Calculated properties

| formula | symmetry | functional | remark | result |
|---|---|---|---|---|
| Ba6AgP2 | P-31m | DFT-r2SCAN | - | elongation of the Wulff shape 1; equilibrium morphology flatness 1.09; percentage of total facet area from the dominant form in the equilibrium morphology 46 %; Wulff-averaged surface energy 0.35 J/m^2; energy of formation for a particle 5 nanometres in size -0.579 eV atom⁻¹; sphericity (Wulff construction) 0.92 |
| MgRu₂Y₃ | #123 | DFT-r2SCAN | with most of the surface rearranged | elongation of the Wulff shape 1; equilibrium morphology flatness 1.53; percentage of total facet area from the dominant form in the equilibrium morphology 53 %; Wulff-averaged surface energy 1.067 J/m^2; energy of formation for a particle 5 nanometres in size -0.096 eV atom⁻¹; sphericity (Wulff construction) 0.87 |
| CoPd8 | I4/mmm | DFT-r2SCAN | - | elongation of the Wulff shape 1.03; equilibrium morphology flatness 1; percentage of total facet area from the dominant form in the equilibrium morphology 56.4 %; Wulff-averaged surface energy 1.63 J/m^2; energy of formation for a particle 5 nanometres in size 0.169 eV atom⁻¹; sphericity (Wulff construction) 0.94 |
| tetraindium triselenide (In₄Se₃) | #58 | r2SCAN+rVV10 | - | elongation of the Wulff shape 1.24; equilibrium morphology flatness 1.11; percentage of total facet area from the dominant form in the equilibrium morphology 23 %; Wulff-averaged surface energy 0.477 J/m^2; energy of formation for a particle 5 nanometres in size -0.445 eV atom⁻¹; sphericity (Wulff construction) 0.93 |
| HgLi₂SnTe₄ | #121 | r2SCAN+rVV10 | with most of the surface rearranged | elongation of the Wulff shape 1.09; equilibrium morphology flatness 1; percentage of total facet area from the dominant form in the equilibrium morphology 84 %; Wulff-averaged surface energy 0.33 J/m^2; energy of formation for a particle 5 nanometres in size -0.463 eV atom⁻¹; sphericity (Wulff construction) 0.89 |
| As₂CaZn₂ | #164 | DFT-r2SCAN | - | elongation of the Wulff shape 1; equilibrium morphology flatness 1.031; percentage of total facet area from the dominant form in the equilibrium morphology 84 %; Wulff-averaged surface energy 0.48 J/m^2; energy of formation for a particle 5 nanometres in size -0.717 eV atom⁻¹; sphericity (Wulff construction) 0.84 |
| O₁₀Ru₃Sr₄ | #64 | DFT-r2SCAN | - | elongation of the Wulff shape 1; equilibrium morphology flatness 1.514; percentage of total facet area from the dominant form in the equilibrium morphology 45 %; Wulff-averaged surface energy 1.00 J/m^2; energy of formation for a particle 5 nanometres in size -2.068 eV atom⁻¹; sphericity (Wulff construction) 0.85 |
| LaMnOSb | #129 | r2SCAN+rVV10 | - | elongation of the Wulff shape 1.05; equilibrium morphology flatness 1; Wulff-averaged surface energy 0.95 J/m^2; energy of formation for a particle 5 nanometres in size -1.867 eV atom⁻¹; sphericity (Wulff construction) 0.86; area fraction of {001} facets in the Wulff shape 0.0 % |
| Gd2ZnBi4 | P-4m2 | r2SCAN+rVV10 | with most of the surface rearranged | elongation of the Wulff shape 1.07; equilibrium morphology flatness 1; Wulff-averaged surface energy 0.793 J/m^2; energy of formation for a particle 5 nanometres in size -0.425 eV atom⁻¹; sphericity (Wulff construction) 0.95 |
| Ga₃Y₅ | #193 | DFT-r2SCAN | - | elongation of the Wulff shape 1; equilibrium morphology flatness 1.14; percentage of total facet area from the dominant form in the equilibrium morphology 31 %; Wulff-averaged surface energy 1.13 J/m^2; energy of formation for a particle 5 nanometres in size -0.352 eV atom⁻¹; sphericity (Wulff construction) 0.97 |
| eta-Hf₃N₂ | #166 | r2SCAN+rVV10 | - | elongation of the Wulff shape 1.08; equilibrium morphology flatness 1; percentage of total facet area from the dominant form in the equilibrium morphology 85 %; Wulff-averaged surface energy 2.192 J/m^2; energy of formation for a particle 5 nanometres in size -1.414 eV atom⁻¹; sphericity (Wulff construction) 0.85 |
| NY₂Zr | #71 | DFT-r2SCAN | - | elongation of the Wulff shape 1.05; equilibrium morphology flatness 1.355; percentage of total facet area from the dominant form in the equilibrium morphology 25 %; Wulff-averaged surface energy 1.30 J/m^2; energy of formation for a particle 5 nanometres in size -0.682 eV atom⁻¹; sphericity (Wulff construction) 0.92 |